Computed values

compound & symmetry & system & method & remark & work function Φ [eV] \\
\hline
monoclinic Ru$_{2}$Sb$_{2}$TeS & #4 & (100) surface plane, 11.9 Å film & PBE & doubtful & 4.6 \\